First-principles data

r²SCAN+U run on Li2CoW2O8 (P-1) finished: B0 = 121 GPa
r2SCAN run on Nb4Ag2O11 (Cc, #9) finished: Nb–O nearest-neighbor distance = 1.85 Å, Ag–O nearest-neighbor distance = 2.47 Å
r²SCAN+rVV10 run on ordered AgI0.25Br0.75 (I-42m, #121) finished: electron band mass = 0.23 mₑ
r²SCAN+rVV10 run on PtLaSb (P3m1, #156) finished: N(EF) = 0.41 per eV per atom